DFT results

Task: estimate the LDA result for a (010) slab of orthorhombic Ga2Al3As4Sb in #44 (6.1 Å slab) (remark: doubtful: it includes the strain energy of another functional's geometry).
Answer: surface energy per unit area 0.87 J/m^2

Q: What does PBEsol+SOC give for a (110) slab of AlAs (12.1 Å slab) (remark: doubtful: it includes the strain energy of another functional's geometry)?
A: The surface energy per unit area is 0.82 J/m^2.